Calculations on Na3GdBr6 in R-3 (metal: Na, start: crystal) with r²SCAN (remark: the crystal is unstable) yield a reductive stability limit versus sodium metal of 1.28 V, an oxidation potential vs. Na metal of 3.57 V and a span of the voltage stability range referenced to Na of 2.29 V.
Calculations on Na3PO4 (trisodium phosphate) in I-42d (metal: Na, start: crystal) with r²SCAN yield a reductive stability limit versus sodium metal of 0.00 V, a theoretical Na capacity of the first reduction plateau of 0 mAh/g and a specific capacity for sodium removal in the first oxidation step of 163 mAh/g.
Calculations on Na5Li(O2)3 in P-62m (metal: Na) with r²SCAN yield a reductive stability limit versus sodium metal of 2.13 V, a theoretical Na capacity of the first reduction plateau of 74 mAh/g, an oxidation potential vs. Na metal of 2.22 V and a specific capacity for sodium removal in the first oxidation step of 277 mAh/g.
Calculations on Na4Si2As2O3 in P321 (metal: Na) with r²SCAN yield a reductive stability limit versus sodium metal of 0.72 V, a theoretical Na capacity of the first reduction plateau of 103 mAh/g, an oxidation potential vs. Na metal of 0.83 V and a specific capacity for sodium removal in the first oxidation step of 62 mAh/g.
Calculations on Na2CdO2 in Pbcn (metal: Na) with r²SCAN yield a reductive stability limit versus sodium metal of 0.79 V, a theoretical Na capacity of the first reduction plateau of 141 mAh/g, an oxidation potential vs. Na metal of 1.80 V and a specific capacity for sodium removal in the first oxidation step of 70 mAh/g.